Computed values

Q: What does RPBE on rescaled r2SCAN geometries give for the N_i-O_i defect pair in elemental ruthenium [No. 194] (96-site cell, pair separation 2.48 Å, 2 common host neighbours, N with 6 and O with 4 Ru neighbours) (remark: not checked against measurements)?
A: The binding energy (positive for attraction) is -0.151 eV.

Q: What does RPBE-D3(0) on r2SCAN+rVV10 geometries give for one H atom on free-standing monolayer h-BN with a single B vacancy (remark: barely checked against measurements)?
A: The E$_{ads}$ at the preferred site (vs. isolated atom, > 0 if bound) is 4.90 eV, the adsorption energy referenced to ½ H$_{2}$, at the deepest site is -2.62 eV and the ΔE vs a pristine-sheet adatom (deepest site) is -4.85 eV.

Task: estimate the rev-vdW-DF2 on r2SCAN+rVV10 geometries result for Cd adatom on a free-standing 1H-WS$_{2}$ monolayer with a nearest-neighbour S divacancy in the top layer (remark: the same calculation in r2SCAN+rVV10 missed its lab check).
Answer: E$_{bind}$ at the most favourable binding site, free-atom reference, positive when bound -0.11 eV, relative energy of the permeation transition state (reference: isolated atom) 5.71 eV, ΔE at the most stable site, relative to an adatom on the defect-free sheet 0.27 eV and transition-state energy for passing through the sheet, relative to an adatom on the pristine sheet 5.87 eV

Q: What does DFT (r2SCAN) give for the substitutional Mn-Mn pair on Mo sites in molybdenum [No. 229] (108-atom host supercell) (remark: this method missed its lab check on indium's pairs in Cu and Ag; the functionals find different magnetic states; this functional magnetizes the host in some of these cells, perhaps spuriously)?
A: The maximum binding energy among the configurations examined (attraction positive) is 0.053 eV.

Task: estimate the rev-vdW-DF2 on r2SCAN+rVV10 geometries result for one F atom on free-standing graphene with a divacancy whose 4 rim atoms are replaced by O (remark: barely checked against measurements).
Answer: E$_{ads}$ at the preferred site (vs. isolated atom, > 0 if bound) 3.32 eV, adsorption energy referenced to ½ F$_{2}$, at the deepest site -2.15 eV and ΔE vs a pristine-sheet adatom (deepest site) -1.43 eV

Task: estimate the RPBE on rescaled r2SCAN geometries result for the Mn_Co-N_i pair in cobalt metal [No. 225] (separated by 3.96 Å, 1 host atom adjacent to both, 6 Co around N, 108-site supercell) (remark: not checked against measurements).
Answer: binding energy (positive for attraction) -0.014 eV

Task: estimate the DFT (r2SCAN) result for the Ir_Cu-O_i pair in copper [No. 225] (cell with 108 lattice sites, defect–defect distance 3.16 Å, 3 bridging host atoms, O 6-fold coordinated to Cu) (remark: not checked against measurements).
Answer: binding energy (positive for attraction) -0.115 eV

Q: What does RPBE on r2SCAN+rVV10 geometries give for single In atom on suspended pristine single-layer 1H-MoS$_{2}$, 4% biaxial tension applied (remark: the same calculation in r2SCAN+rVV10 missed its lab check)?
A: The E$_{bind}$ at the most favourable binding site, free-atom reference, positive when bound is 1.27 eV and the relative energy of the permeation transition state (reference: isolated atom) is 3.63 eV.